Simulation summary

At the HSE06 level, Li2HgSnS2Te2 in C2 (+5.4% shear strain between [010] and [001]) shows a calculated smallest direct gap of 1.857 eV, an energy relative to the unstrained cell of 5.091 meV/atom and a shear stress of 1.126 GPa.
At the HSE06+D3 level, ZrCl2 in Fmm2 shows a calculated smallest direct gap of 2.079 eV.
At the HSE06 level, CaSnCl4 in C2/m shows a calculated smallest direct gap of 3.974 eV.
According to PBEsol+D3(BJ), ordered Cd0.125Hg0.375Mg0.5S0.25Se0.75 in Cm, #8 (+2% uniaxial strain along [010]) has a calculated smallest direct gap of 0.506 eV.
At the B1WC level, Mg6Te5Se in C2/m, #12 shows a calculated smallest direct gap of 1.351 eV.
At the HSE06 level, ordered AlP0.5As0.5 in R3m, #160 (-1.6% biaxial strain in the (10-10) plane) shows a calculated smallest direct gap of 2.890 eV, an energy relative to the unstrained cell of 6.052 meV/atom and a mean in-plane stress, positive in tension of -2.803 GPa.
According to HSE12, AuVF6 (gold vanadium fluoride) in R-3, #148 (on the lattice of AgVF6) (remark: doubtful: it relaxed to a cell whose proportions differ from the given one's by over 8%) has a calculated smallest direct gap of 2.533 eV.
Measurements on unstrained InSe (rhombohedral, R3m) find a smallest direct gap of 1.35 eV. According to LDA, gamma-indium monoselenide in R3m, #160 (+1.2% biaxial strain in the (10-10) plane) has a calculated smallest direct gap of 0.290 eV.